| compound | symmetry | functional | small-sphere absorption in water over the 400–700 nm range [μm²/μm³] | small-sphere absorption in water over the 700–1350 nm range [μm²/μm³] |
|---|---|---|---|---|
| Ca4RhAu | C2/c | r2SCAN meta-GGA | 35 | 6.5 |
| Y3NS2 | Immm | r2SCAN meta-GGA | 37 | 12 |
| TmWC2 | Pnma | r2SCAN meta-GGA | 13 | 7.0 |
| Y2Zr3Rh2 | C2/m | r2SCAN meta-GGA | 16 | 4.9 |
| Zr4IrAg | P4/mmm | r2SCAN meta-GGA | 14 | 4.5 |
| La3Pd7Si4 | C2/m | r2SCAN meta-GGA | 16 | 6.2 |
| Mg6Ni2In | Immm | r2SCAN meta-GGA | 13 | 4.0 |
| Fe2CuGa | I4/mmm | r2SCAN meta-GGA | 20 | 5.3 |
| Ca2LaCu6 | P6/mmm | r2SCAN meta-GGA | 26 | 5.6 |
| Na6PtGe2 | R-3m | r2SCAN meta-GGA | 13 | 14 |
| YRh2Ga3 | Cmcm | r2SCAN meta-GGA | 20 | 5.3 |
| ZrNbCu2Sn4 | P4mm | r2SCAN meta-GGA | 11 | 3.3 |
| Sr3Al11 | Immm | r2SCAN meta-GGA | 11 | 4.5 |
| HfTaCu | P4/nmm | r2SCAN meta-GGA | 12 | 6.4 |
| YRhSb | Pnma | r2SCAN meta-GGA | 15 | 8.3 |
| SrPd2Al9 | I4_1/amd | r2SCAN meta-GGA | 11 | 2.7 |
| Ba6PdPt2 | P-31m | r2SCAN+rVV10 | 32 | 11 |
| HfTi2Zn | P4/mmm | r2SCAN meta-GGA | 15 | 4.3 |
| HfZrCu2Si4 | P4mm | r2SCAN meta-GGA | 13 | 4.8 |
| Au2ZnGa | P4/mmm | r2SCAN meta-GGA | 12 | 2.1 |
| CuTe3 | R-3m | r2SCAN+rVV10 | 7.3 | 1.5 |
| Y8P4S3 | C2/m | r2SCAN meta-GGA | 19 | 15 |
| Y2PtSn4 | Amm2 | r2SCAN meta-GGA | 13 | 4.6 |
| Ni5Ga3Sn2 | Cmcm | r2SCAN meta-GGA | 18 | 7.3 |